Relaxed structures from a DFT study of interstitial H near the interface of pseudomorphic In0.5Ga0.5P on GaAs(001)

They can include metastable forms and reference structures, such as a clean host or a free molecule. Learned potentials proposed many of the starting structures, and made any amorphous part.

A periodic cell (As96Ga152HIn40P96, net moment 1 μB), relaxed in HSE06:
385
Lattice="11.3359 11.3359 0 -11.3359 11.3359 0 0 0 33.8213" pbc="T T T"
Ga -0.004 0.004 0.641
Ga -2.839 2.838 0.608
Ga 2.829 2.839 0.61
Ga -5.675 5.674 0.636
Ga -0.005 5.673 0.641
Ga 5.664 5.672 0.641
Ga -8.507 8.507 0.608
Ga -2.841 8.51 0.604
Ga 2.83 8.507 0.608
Ga 8.498 8.506 0.604
Ga -5.674 11.342 0.64
Ga -0.006 11.343 0.636
Ga 5.665 11.34 0.636
Ga -2.839 14.176 0.608
Ga 2.823 14.181 0.592
Ga -0.006 17.01 0.637
As 1.4 1.444 2.044
As -1.413 4.236 2.043
As -4.272 7.116 2.037
As 1.401 7.113 2.043
As 7.071 7.112 2.041
As -7.081 9.905 2.043
As -1.416 9.908 2.038
As 4.259 9.905 2.041
As -4.269 12.781 2.043
As 1.398 12.792 2.03
As 7.067 12.777 2.041
As -7.08 15.572 2.044
As -1.412 15.574 2.041
As 4.245 15.574 2.03
As 1.398 18.448 2.041
As -1.412 21.236 2.041
Ga -2.846 5.678 3.429
Ga 2.829 5.676 3.439
Ga -8.509 11.343 3.439
Ga -2.842 11.344 3.438
Ga 8.497 11.338 3.436
Ga 2.83 11.36 3.418
Ga -2.838 17.011 3.438
Ga 2.825 17.01 3.436
Ga -0.008 2.839 3.481
Ga -5.676 8.509 3.48
Ga -0.01 8.514 3.472
Ga 5.666 8.507 3.478
Ga -5.674 14.177 3.481
Ga -0.006 14.179 3.478
Ga 5.644 14.174 3.46
Ga -0.007 19.842 3.48
As 1.409 9.964 4.846
As 7.053 15.608 4.846
As 1.413 4.268 4.878
As -1.435 7.09 4.868
As 4.242 7.088 4.876
As -9.922 9.933 4.878
As -4.256 9.937 4.878
As 7.086 9.931 4.879
As 4.241 12.75 4.876
As 9.904 12.749 4.876
As -7.098 12.753 4.88
As -1.431 12.757 4.876
As -4.252 15.603 4.878
As 1.417 15.6 4.879
As -1.426 18.417 4.881
As 4.234 18.422 4.876
Ga 2.827 8.553 6.249
Ga 8.451 14.177 6.249
Ga -0.005 0.006 6.3
Ga 2.825 2.844 6.295
Ga -0.014 5.682 6.288
Ga 5.663 5.674 6.3
Ga -8.511 8.509 6.297
Ga -2.843 8.511 6.293
Ga 8.498 8.507 6.298
Ga -5.677 11.345 6.302
Ga 5.664 11.34 6.301
Ga -0.007 11.35 6.293
Ga -2.841 14.179 6.297
Ga 2.83 14.174 6.295
Ga -0.004 17.008 6.301
Ga 5.654 17.011 6.293
As 1.415 1.423 7.722
As -1.485 4.262 7.652
As 4.247 4.251 7.721
As -4.267 7.096 7.71
As 7.081 7.089 7.72
As 1.404 7.156 7.652
As -7.095 9.927 7.719
As -1.425 9.932 7.71
As 4.248 9.921 7.714
As 9.918 9.92 7.721
As -4.261 12.766 7.719
As 1.413 12.758 7.717
As 7.081 12.758 7.714
As -1.419 15.588 7.72
As 4.248 15.588 7.717
As 1.414 18.425 7.72
Ga -0.097 2.826 9.043
Ga 2.844 5.766 9.042
Ga -2.849 5.678 9.129
Ga -5.678 8.508 9.136
Ga -0.01 8.517 9.129
Ga 5.665 8.504 9.14
Ga -2.84 11.346 9.136
Ga 2.832 11.338 9.136
Ga 8.502 11.34 9.14
Ga -0.002 14.172 9.139
Ga 5.666 14.171 9.136
Ga -2.834 17.007 9.139
Ga 2.832 17.006 9.139
Ga -0.003 19.838 9.139
Ga -8.507 11.337 9.154
Ga -5.67 14.175 9.154
As 1.077 4.591 10.208
As -1.469 7.14 10.547
As -1.409 1.42 10.563
As -4.252 4.251 10.556
As -7.083 7.086 10.56
As 4.251 7.081 10.562
As -4.252 9.918 10.551
As 1.415 9.919 10.556
As 7.084 9.919 10.558
As -7.035 12.705 10.569
As -1.416 12.754 10.559
As 4.251 12.755 10.557
As -4.243 15.582 10.564
As 1.416 15.586 10.559
As -1.416 18.422 10.562
As 1.419 21.244 10.564
H 2.053 3.598 11.236
Ga -2.834 2.836 11.977
Ga -5.665 5.668 11.979
Ga -0.084 5.752 11.985
Ga -8.495 8.496 11.989
Ga -2.858 8.526 11.984
Ga 2.832 8.502 11.977
Ga 8.502 8.502 11.982
Ga -11.321 11.329 11.982
Ga -5.64 11.308 11.991
Ga 0 11.334 11.979
Ga 5.668 11.336 11.975
Ga -2.829 14.163 11.989
Ga 2.835 14.169 11.981
Ga -5.662 16.99 11.981
Ga 0.001 17.003 11.979
Ga -8.317 13.98 12.191
As -1.41 4.248 13.397
As -4.24 7.071 13.403
As 1.432 7.065 13.396
As -7.079 9.912 13.412
As -1.416 9.921 13.403
As 4.247 9.924 13.396
As 9.918 9.924 13.399
As -4.231 12.733 13.411
As 1.424 12.743 13.398
As 7.093 12.744 13.396
As -1.418 15.592 13.403
As 4.248 15.593 13.398
As -4.245 18.409 13.399
As 1.425 18.408 13.403
As -9.903 12.666 13.476
As -7.016 15.584 13.471
Ga 0.017 2.825 14.806
Ga -2.825 5.657 14.84
Ga 2.842 5.651 14.848
Ga -5.659 8.486 14.809
Ga 0.011 8.494 14.798
Ga 5.67 8.499 14.796
Ga 2.837 11.333 14.838
Ga 8.505 11.334 14.838
Ga 0.005 14.166 14.802
Ga 5.671 14.167 14.796
Ga -2.829 17 14.844
Ga 2.838 16.999 14.843
Ga 0.003 19.832 14.802
Ga -8.487 11.278 14.898
Ga -2.819 11.328 14.851
Ga -5.613 14.155 14.852
As -1.401 1.432 16.237
As 1.415 4.221 16.245
As -7.069 7.095 16.245
As -1.398 7.098 16.235
As 4.268 7.101 16.237
As -4.253 9.889 16.241
As 1.413 9.892 16.236
As 7.078 9.894 16.234
As -1.395 12.77 16.245
As 4.266 12.77 16.234
As 1.411 15.561 16.239
As 7.08 15.558 16.236
As -1.401 18.436 16.24
As -7.059 12.758 16.252
As -4.225 15.563 16.272
As 1.407 21.194 16.274
Ga 0.005 5.663 17.642
Ga 0.009 11.329 17.643
Ga 5.672 11.332 17.638
Ga -5.66 17 17.645
Ga 0.007 16.997 17.645
Ga 5.675 16.994 17.643
Ga 0.004 22.664 17.645
Ga -2.826 8.494 17.674
Ga 2.841 8.497 17.673
Ga -5.655 11.323 17.654
Ga -8.491 14.159 17.678
Ga -2.808 14.163 17.698
Ga 2.84 14.164 17.673
Ga 8.507 14.163 17.673
Ga -2.83 19.834 17.672
Ga 2.841 19.811 17.698
P -1.469 4.328 18.968
P 4.202 4.329 18.97
P -4.187 6.994 18.969
P 1.48 6.996 18.967
P -7.134 9.991 18.977
P -1.466 9.996 18.969
P 4.2 9.998 18.968
P 9.864 9.997 18.971
P -9.857 12.661 18.97
P -4.182 12.661 18.977
P 1.482 12.663 18.97
P 7.146 12.663 18.968
P -1.455 15.667 18.985
P 4.2 15.662 18.971
P -4.188 18.335 18.971
P 1.477 18.318 18.985
In 0.005 2.828 20.374
Ga -2.828 5.662 20.407
Ga 2.839 5.663 20.406
In -5.659 8.492 20.38
In 0.007 8.496 20.375
In 5.673 8.499 20.375
Ga -8.496 11.328 20.408
Ga -2.825 11.327 20.412
Ga 2.841 11.331 20.408
Ga 8.505 11.331 20.408
In -5.66 14.164 20.375
In 0.014 14.162 20.384
In 5.673 14.163 20.376
Ga -2.828 17.001 20.41
Ga 2.841 16.989 20.417
In 0.004 19.832 20.377
P -4.121 4.227 21.805
P 1.546 4.228 21.803
P -1.538 7.099 21.804
P 4.129 7.101 21.804
P -9.79 9.895 21.805
P -4.119 9.893 21.808
P 1.547 9.896 21.805
P 7.213 9.897 21.807
P -7.206 12.768 21.804
P -1.536 12.767 21.808
P 4.13 12.767 21.807
P 9.797 12.768 21.804
P -4.121 15.564 21.805
P 1.551 15.559 21.817
P -1.539 18.438 21.809
P 4.131 18.433 21.808
Ga -2.83 2.83 23.237
In -5.663 5.662 23.205
In 0.004 5.664 23.201
Ga -8.498 8.498 23.237
Ga -2.829 8.497 23.239
Ga 2.838 8.498 23.237
In -11.333 11.333 23.201
In -5.664 11.332 23.201
In 0.006 11.331 23.204
In 5.672 11.332 23.205
Ga -8.498 14.167 23.235
Ga -2.83 14.166 23.237
Ga 2.841 14.163 23.245
In -5.665 17.001 23.201
In 0.004 17 23.204
Ga -2.831 19.836 23.239
P -1.527 4.255 24.636
P 4.14 4.255 24.635
P -4.135 7.076 24.637
P 1.531 7.077 24.636
P -7.195 9.923 24.636
P -1.526 9.921 24.638
P 4.14 9.922 24.638
P 9.808 9.924 24.637
P -9.805 12.746 24.634
P -4.136 12.745 24.636
P 1.532 12.743 24.64
P 7.2 12.746 24.637
P -1.528 15.59 24.637
P 4.143 15.589 24.641
P -4.138 18.414 24.636
P 1.532 18.413 24.637
In 0.002 2.832 26.052
Ga -2.831 5.666 26.053
Ga 2.835 5.666 26.052
In -5.666 8.5 26.052
In 0.002 8.499 26.053
In 5.669 8.5 26.053
Ga -8.5 11.336 26.05
Ga -2.832 11.334 26.052
Ga 2.836 11.333 26.055
Ga 8.504 11.335 26.053
In -5.667 14.168 26.05
In 0.002 14.168 26.053
In 5.672 14.167 26.056
Ga -2.833 17.003 26.052
Ga 2.836 17.003 26.053
In 0.002 19.837 26.052
P -4.137 4.257 27.47
P 1.529 4.257 27.468
P -1.529 7.079 27.47
P 4.138 7.079 27.468
P -9.807 9.926 27.466
P -4.139 9.924 27.468
P 1.529 9.923 27.47
P 7.197 9.925 27.468
P -7.198 12.748 27.467
P -1.53 12.747 27.468
P 4.139 12.747 27.47
P 9.807 12.748 27.469
P -4.14 15.593 27.466
P 1.529 15.593 27.468
P -1.53 18.416 27.467
P 4.139 18.416 27.468
In 0 0.001 28.902
Ga -2.833 2.835 28.869
Ga 2.833 2.835 28.867
In -5.668 5.669 28.902
In 0 5.668 28.904
In 5.667 5.668 28.902
Ga -8.502 8.505 28.865
Ga -2.834 8.503 28.868
Ga 2.833 8.501 28.869
Ga 8.501 8.503 28.867
In -5.669 11.337 28.901
In -0.001 11.336 28.902
In 5.668 11.336 28.904
Ga -2.836 14.171 28.865
Ga 2.833 14.171 28.867
In -0.001 17.005 28.901
P -1.544 4.234 30.301
P 4.123 4.234 30.3
P -4.128 7.107 30.3
P 1.54 7.106 30.301
P -7.213 9.904 30.298
P -1.545 9.902 30.3
P 4.123 9.901 30.3
P 9.792 9.903 30.298
P -9.796 12.775 30.299
P -4.129 12.775 30.298
P 1.539 12.774 30.299
P 7.209 12.775 30.299
P -1.547 15.571 30.296
P 4.123 15.571 30.299
P -4.129 18.442 30.298
P 1.539 18.445 30.295
In -0.002 2.836 31.731
Ga -2.837 5.671 31.698
Ga 2.831 5.67 31.698
In -5.672 8.506 31.727
In -0.003 8.505 31.73
In 5.665 8.504 31.729
Ga -8.505 11.34 31.697
Ga -2.838 11.34 31.695
Ga 2.831 11.338 31.696
Ga 8.5 11.339 31.696
In -5.671 14.172 31.729
In -0.006 14.173 31.724
In 5.666 14.173 31.728
Ga -2.838 17.006 31.695
Ga 2.83 17.011 31.691
In -0.002 19.842 31.728
P -4.199 4.339 33.135
P 1.469 4.339 33.136
P -1.478 7.006 33.136
P 4.191 7.005 33.135
P -9.867 10.008 33.134
P -4.201 10.009 33.132
P 1.469 10.008 33.135
P 7.138 10.006 33.132
P -7.147 12.674 33.135
P -1.48 12.675 33.132
P 4.189 12.674 33.132
P 9.858 12.673 33.135
P -4.199 15.675 33.134
P 1.464 15.681 33.124
P -1.478 18.342 33.131
P 4.188 18.344 33.132

A periodic cell (As96Ga152HIn40P96, charge -1), relaxed in HSE06:
385
Lattice="11.3359 11.3359 0 -11.3359 11.3359 0 0 0 33.8213" pbc="T T T"
Ga 0 0.001 0.645
Ga -2.834 2.834 0.612
Ga 2.834 2.835 0.616
Ga -5.669 5.668 0.638
Ga -0.001 5.669 0.647
Ga 5.667 5.669 0.649
Ga -8.503 8.503 0.612
Ga -2.835 8.502 0.612
Ga 2.833 8.502 0.615
Ga 8.501 8.503 0.615
Ga -5.668 11.337 0.647
Ga -0.001 11.337 0.644
Ga 5.668 11.338 0.646
Ga -2.835 14.171 0.615
Ga 2.833 14.171 0.611
Ga 0 17.005 0.646
As 1.405 1.438 2.048
As -1.407 4.229 2.046
As -4.266 7.104 2.04
As 1.406 7.106 2.048
As 7.074 7.107 2.05
As -7.076 9.898 2.046
As -1.407 9.898 2.044
As 4.262 9.9 2.047
As -4.263 12.775 2.048
As 1.406 12.775 2.044
As 7.075 12.775 2.047
As -1.406 15.567 2.047
As 4.263 15.568 2.041
As 1.405 18.445 2.047
As -1.406 21.236 2.047
As -7.074 15.567 2.05
Ga -2.839 5.668 3.44
Ga 2.834 5.669 3.45
Ga -8.502 11.337 3.447
Ga -2.834 11.336 3.444
Ga 2.832 11.337 3.443
Ga 8.503 11.337 3.448
Ga -2.833 17.004 3.447
Ga 2.837 17.005 3.44
Ga 0 2.835 3.488
Ga -5.669 8.498 3.482
Ga -0.002 8.504 3.486
Ga 5.667 8.505 3.489
Ga -5.668 14.171 3.491
Ga 0 14.17 3.485
Ga 5.667 14.174 3.482
Ga 0 19.841 3.489
As -4.247 4.259 4.883
As 1.419 4.259 4.884
As -1.43 7.077 4.875
As 4.246 7.082 4.884
As -9.915 9.929 4.886
As -4.247 9.92 4.875
As 1.421 9.928 4.881
As 7.091 9.929 4.884
As -7.09 12.743 4.884
As -1.422 12.746 4.881
As 9.915 12.746 4.886
As 4.245 12.752 4.876
As -4.242 15.596 4.884
As 1.427 15.595 4.876
As -1.422 18.416 4.884
As 4.245 18.413 4.883
Ga 0.005 0.006 6.315
Ga -2.836 2.834 6.306
Ga 2.841 2.842 6.305
Ga -5.668 5.669 6.306
Ga -0.007 5.675 6.299
Ga 5.666 5.668 6.305
Ga -8.503 8.502 6.306
Ga -2.834 8.503 6.301
Ga 2.825 8.499 6.306
Ga 8.501 8.502 6.309
Ga -5.662 11.33 6.299
Ga -0.002 11.335 6.304
Ga 5.665 11.345 6.298
Ga -2.838 14.162 6.306
Ga 2.834 14.171 6.302
Ga 0.007 17.003 6.298
As 1.422 1.425 7.729
As -1.417 4.25 7.719
As 4.257 4.255 7.717
As -4.252 7.087 7.723
As 1.408 7.076 7.712
As 7.085 7.088 7.726
As -7.084 9.918 7.719
As -1.417 9.917 7.721
As 4.251 9.93 7.707
As 9.921 9.92 7.725
As -4.263 12.748 7.713
As 1.416 12.755 7.72
As 7.085 12.752 7.724
As -1.405 15.586 7.707
As 4.251 15.586 7.723
As 1.413 18.424 7.724
Ga -2.831 5.669 9.143
Ga -5.668 8.506 9.143
Ga 0.005 8.498 9.132
Ga 5.684 8.542 9.134
Ga -2.839 11.342 9.132
Ga 2.834 11.336 9.141
Ga -0.001 14.172 9.141
Ga 5.668 14.169 9.143
Ga -2.796 17.021 9.134
Ga 2.832 17.006 9.143
Ga 0.002 2.843 9.152
Ga 2.853 5.675 9.162
Ga -8.494 11.338 9.152
Ga 8.503 11.334 9.154
Ga -5.661 14.19 9.162
Ga -0.003 19.84 9.154
As 4.213 7.192 10.52
As -4.149 15.55 10.52
As -1.413 1.419 10.562
As -4.25 4.249 10.562
As 1.412 4.255 10.566
H 4.303 4.306 10.608
As -7.085 7.089 10.562
As -1.415 7.09 10.56
As -9.92 9.921 10.563
As -4.248 9.92 10.56
As 1.408 9.923 10.558
As 7.104 9.915 10.577
As -1.412 12.748 10.558
As -7.08 12.751 10.566
As 4.252 12.754 10.562
As 1.415 15.587 10.561
As -1.42 18.443 10.577
Ga 5.265 5.27 11.574
Ga -2.832 2.831 11.985
Ga 2.847 2.849 11.991
Ga -5.668 5.67 11.978
Ga -0.001 5.666 11.977
Ga 8.439 8.44 12.05
Ga -8.505 8.505 11.985
Ga -2.831 8.505 11.98
Ga 2.83 8.538 11.999
Ga -5.671 11.335 11.977
Ga 0 11.337 11.973
Ga 5.667 11.327 11.977
Ga 11.319 11.32 11.99
Ga -2.799 14.168 11.998
Ga 2.832 14.169 11.981
Ga -0.009 17.004 11.977
As -4.381 18.276 13.27
As -1.422 4.259 13.404
As -4.245 7.079 13.399
As 1.427 7.077 13.399
As -7.09 9.927 13.404
As -1.421 9.929 13.401
As 4.262 9.926 13.421
As 9.894 9.908 13.396
As -9.926 12.732 13.39
As 1.421 12.745 13.401
As 7.091 12.741 13.4
As -4.247 12.751 13.398
As -1.422 15.611 13.419
As 4.246 15.596 13.399
As 1.417 18.414 13.4
As 4.205 4.221 13.498
Ga 5.732 8.444 14.741
Ga 0.004 2.825 14.794
Ga -2.832 5.668 14.84
Ga -5.668 8.503 14.798
Ga 0.006 8.501 14.793
Ga -8.511 11.34 14.836
Ga -2.836 11.343 14.835
Ga 2.842 11.337 14.838
Ga 8.503 11.327 14.842
Ga -5.653 14.165 14.831
Ga 0.001 14.178 14.796
Ga 5.67 14.169 14.794
Ga 2.832 17.007 14.836
Ga -2.891 17.071 14.782
Ga -0.009 19.84 14.8
Ga 2.827 5.684 14.876
As -1.407 1.438 16.236
As 1.393 4.229 16.247
As -7.074 7.106 16.236
As -1.404 7.108 16.236
As 4.277 7.127 16.234
As -4.261 9.9 16.236
As 1.409 9.9 16.235
As 7.068 9.886 16.224
As -7.074 12.763 16.246
As -1.404 12.778 16.235
As 4.263 12.778 16.238
As -4.243 15.582 16.233
As 1.409 15.568 16.238
As 7.074 15.566 16.236
As -1.417 18.438 16.226
As 1.405 21.233 16.236
Ga 0 0.001 17.636
Ga -5.668 5.668 17.637
Ga -0.007 5.665 17.644
Ga 5.667 5.668 17.627
Ga -5.671 11.33 17.644
Ga 0.001 11.338 17.633
Ga 5.672 11.328 17.627
Ga -0.008 17.009 17.628
Ga 2.834 2.834 17.669
Ga -2.833 8.504 17.667
Ga 2.842 8.504 17.666
Ga 8.504 8.505 17.66
Ga -2.833 14.18 17.665
Ga 2.837 14.173 17.67
Ga 8.501 14.167 17.669
Ga 2.831 19.838 17.669
P -1.48 4.335 18.972
P 4.195 4.336 18.965
P -4.194 7.002 18.966
P 1.475 7.003 18.963
P -7.142 9.997 18.973
P -1.473 10.005 18.966
P 4.195 10.008 18.968
P 9.863 10.004 18.967
P -9.862 12.669 18.968
P -4.192 12.67 18.963
P 1.475 12.67 18.966
P 7.14 12.667 18.965
P -1.47 15.672 18.969
P 4.196 15.673 18.97
P -4.193 18.338 18.962
P 1.472 18.335 18.965
In 0 2.834 20.369
Ga -2.837 5.669 20.406
Ga 2.835 5.669 20.399
In -5.667 8.499 20.373
In 0.002 8.502 20.366
In 5.67 8.502 20.363
Ga -8.502 11.336 20.404
Ga -2.834 11.339 20.4
Ga 2.835 11.338 20.402
Ga 8.503 11.337 20.401
In -5.667 14.171 20.365
In 0.002 14.171 20.369
In 5.669 14.168 20.369
Ga -2.834 17.007 20.398
Ga 2.832 17.005 20.403
In 0 19.839 20.367
P -4.128 4.231 21.805
P 1.543 4.233 21.802
P -1.542 7.106 21.802
P 4.127 7.106 21.8
P -9.794 9.899 21.804
P -4.125 9.901 21.802
P 1.542 9.901 21.802
P 7.21 9.9 21.802
P -7.209 12.774 21.802
P -1.542 12.774 21.802
P 4.125 12.774 21.805
P 9.793 12.773 21.804
P -4.125 15.569 21.8
P 1.543 15.568 21.805
P -1.542 18.442 21.802
P 4.125 18.439 21.806
In 0 0.001 23.198
Ga -2.834 2.834 23.235
Ga 2.834 2.835 23.232
In 0 5.669 23.197
In 5.668 5.669 23.195
Ga -8.503 8.503 23.235
Ga -2.834 8.503 23.233
Ga 2.835 8.502 23.232
Ga 8.502 8.503 23.232
In -5.668 11.337 23.197
In 0 11.337 23.197
In 5.668 11.336 23.197
Ga -2.834 14.172 23.232
Ga 2.834 14.171 23.236
In -0.001 17.005 23.197
In 5.666 17.003 23.201
P -1.529 4.258 24.635
P 4.139 4.258 24.634
P -4.139 7.08 24.635
P 1.53 7.08 24.634
P -7.197 9.926 24.635
P -1.529 9.926 24.636
P 4.138 9.925 24.635
P 9.806 9.926 24.635
P -9.806 12.748 24.634
P -4.138 12.748 24.634
P 1.529 12.748 24.636
P 7.197 12.747 24.636
P -1.53 15.594 24.635
P 4.138 15.593 24.639
P -4.139 18.416 24.634
P 1.529 18.416 24.636
In 0 2.835 26.05
Ga 2.834 5.669 26.05
In 5.668 8.502 26.049
In -5.668 14.171 26.049
Ga -2.835 17.005 26.05
Ga -2.834 5.669 26.051
In -5.668 8.503 26.05
In 0 8.502 26.05
Ga -8.502 11.337 26.05
Ga -2.834 11.337 26.05
Ga 2.834 11.336 26.051
Ga 8.502 11.336 26.051
In -0.001 14.171 26.05
In 5.668 14.17 26.052
Ga 2.833 17.005 26.052
In -0.001 19.839 26.051
P -4.139 4.257 27.469
P 1.53 4.258 27.468
P -1.529 7.08 27.468
P 4.138 7.08 27.468
P -9.807 9.926 27.468
P -4.139 9.926 27.468
P 1.529 9.925 27.469
P 7.197 9.925 27.468
P -7.198 12.749 27.468
P -1.53 12.748 27.469
P 4.138 12.747 27.469
P 9.807 12.748 27.468
P -4.139 15.594 27.468
P 1.528 15.593 27.469
P -1.531 18.416 27.468
P 4.138 18.417 27.469
In 0 0.001 28.903
Ga -2.834 2.834 28.868
Ga 2.834 2.835 28.868
In -5.668 5.669 28.903
In 0 5.669 28.903
In 5.668 5.669 28.904
Ga -8.503 8.504 28.868
Ga -2.834 8.503 28.868
Ga 2.834 8.502 28.868
Ga 8.501 8.502 28.868
In -5.669 11.337 28.903
In -0.001 11.337 28.903
In 5.667 11.335 28.903
Ga -2.835 14.171 28.868
Ga 2.833 14.17 28.868
In -0.002 17.005 28.903
P -1.542 4.232 30.3
P 4.125 4.233 30.302
P -4.126 7.105 30.3
P 1.542 7.104 30.301
P -7.211 9.902 30.3
P -1.543 9.901 30.301
P 4.125 9.9 30.301
P 9.793 9.901 30.3
P -9.794 12.773 30.301
P -4.127 12.774 30.301
P 1.541 12.773 30.301
P 7.21 12.772 30.3
P -1.544 15.569 30.301
P 4.125 15.568 30.3
P -4.127 18.441 30.302
P 1.54 18.442 30.3
In 0 2.835 31.733
Ga -2.834 5.669 31.698
Ga 2.834 5.669 31.701
In -5.669 8.504 31.732
In 0 8.502 31.733
In 5.667 8.502 31.734
Ga -8.502 11.338 31.7
Ga -2.835 11.337 31.7
Ga 2.833 11.336 31.7
Ga 8.501 11.336 31.7
In -5.669 14.171 31.734
In -0.001 14.171 31.733
In 5.667 14.17 31.73
Ga -2.835 17.005 31.701
Ga 2.832 17.005 31.698
In -0.001 19.839 31.733
P -4.194 4.334 33.134
P 1.473 4.335 33.139
P -1.474 7.001 33.136
P 4.194 7.002 33.139
P -9.863 10.004 33.136
P -4.195 10.004 33.137
P 1.474 10.003 33.137
P 7.141 10.004 33.138
P -7.142 12.67 33.138
P -1.475 12.67 33.137
P 4.194 12.67 33.136
P 9.862 12.67 33.136
P -4.195 15.672 33.139
P 1.473 15.673 33.136
P -1.474 18.338 33.138
P 4.192 18.339 33.133
